compound; symmetry; case; method; remark; γ_surf [J/m2]
tetragonal HfNi2Cu(100) surface; I4/mmm; t_film = 3.8 Å; AM05; doubtful: it includes the strain energy of another functional's geometry; 2.61
hexagonal CsScS2(11-20) surface; P6_3/mmc; t_film = 5.7 Å; HSE06; -; 0.47
monoclinic VPt4Pd2(110) surface; C2/m; t_film = 3.5 Å; PBEsol; -; 2.27
tetragonal VIr8(100) surface; I4/mmm; t_film = 8.1 Å; MACE-MPA-0 (machine-learned potential); -; 2.93
orthorhombic LaO3(001) surface; Cmcm; t_film = 4.2 Å; HSE06; doubtful: it includes the strain energy of another functional's geometry; 0.37
orthorhombic CdSe(100) surface; Pmmn; t_film = 10.8 Å; LDA; doubtful: it includes the strain energy of another functional's geometry; 0.38
SrCaSn; F-43m; (110) surface, 10.9 Å film; WC; doubtful: it includes the strain energy of another functional's geometry; 0.59
MgHf4InN2; P-6m2; (11-20) surface, 8.0 Å film; PBEsol; -; 1.97
rhombohedral PdTe(11-20) surface; R3m; t_film = 22.1 Å; SevenNet-l3i5 (machine-learned potential); -; 0.28
Mg5Cu; P-62m; (10-10) surface, 9.2 Å film; LDA; doubtful: it includes the strain energy of another functional's geometry; 0.87
tetragonal FePt2Ga(100) surface; I4/mmm; t_film = 3.9 Å; r2SCAN; -; 1.79
tetragonal La2AsSe(110) surface; P4/mmm; t_film = 9.1 Å; r2SCAN; -; 0.60
rhombohedral Mg8Ag6Sn(10-11) surface; R-3; t_film = 12.8 Å; LDA; doubtful: it includes the strain energy of another functional's geometry; 1.07
Y5Ru4Ni; P4/mmm; (110) surface, 7.1 Å film; r2SCAN+rVV10; -; 1.93
tetragonal LaPdGe2Si(100) surface; I4mm; t_film = 8.9 Å; PET-OMAD-S (machine-learned potential); -; 0.77
monoclinic ordered In0.5Ga0.5AlO3(001) surface; C2/c; t_film = 7.8 Å; PBEsol; -; 1.40
tetragonal YB2C2(101) surface; I4/mcm; t_film = 8.5 Å; optB86b-vdW; doubtful: it includes the strain energy of another functional's geometry; 1.94
orthorhombic Fe2Co(001) surface; Fmmm; t_film = 17.8 Å; PET-OMat-S (machine-learned potential); -; 2.53
orthorhombic Au4ZnGe(010) surface; Fddd; t_film = 6.7 Å; PBEsol; -; 0.98
tetragonal ordered Sn0.5Ge0.5Se2(101) surface; P-42c; t_film = 5.0 Å; HSE06; -; 0.02
tetragonal Pt4Zn3Ga(100) surface; I4/mmm; t_film = 10.0 Å; BEEF-vdW; doubtful: it includes the strain energy of another functional's geometry; 1.35
orthorhombic YAsS(010) surface; Pnma; t_film = 5.7 Å; LDA; doubtful: it includes the strain energy of another functional's geometry; 1.62
rhombohedral FeCuO3(0001) surface; R-3; t_film = 4.5 Å; LDA+U; "not the ground state; doubtful: it includes the strain energy of another functional's geometry"; 1.15
monoclinic ordered YSc1.5Ga0.5N3(100) surface; C2/m; t_film = 13.7 Å; r2SCAN; -; 0.94
rhombohedral CsYbS2(11-20) surface; R-3m; t_film = 7.9 Å; HSE06; -; 0.48
monoclinic BaAsF(010) surface; C2/m; t_film = 4.5 Å; r2SCAN; -; 0.34
monoclinic Ba3Pd2Ge4(110) surface; C2/m; t_film = 15.9 Å; MACE-MPA-0 (machine-learned potential); -; 0.62
orthorhombic Ag2SnSe2Te(010) surface; Cmc2_1; t_film = 3.8 Å; PBEsol; -; 0.25
BaPtGa; P213; (001) surface, 10.2 Å film; PET-OMat-S (machine-learned potential); -; 0.62
orthorhombic LaNiAu2(001) surface; Cmcm; t_film = 3.7 Å; PBEsol; -; 1.44
Sc2InN3; Pmmn; (010) surface, 9.1 Å film; MACE-MPA-0+D3(BJ) (machine-learned potential); -; 1.55
orthorhombic IrAlO4(100) surface; Cmmm; t_film = 12.4 Å; LDA; doubtful: it includes the strain energy of another functional's geometry; 2.73